Computed values

r²SCAN+rVV10 gives Hf$_{0.5}$Zr$_{0.5}$O$_{2}$ (polar orthorhombic, No. 29) doped with Sr and Nb on 6.25% and 12.5% of the cation sites respectively (σ = 0, single SQS configuration, Hf$_{13}$Zr$_{13}$Nb$_{4}$Sr$_{2}$O$_{64}$) an effective coordination of Sr atoms of 6.9, a d$_{mean}$(Sr), bond length of 2.395 Å, an effective coordination of O atoms of 3.2 and a d$_{mean}$(O), bond length of 2.123 Å.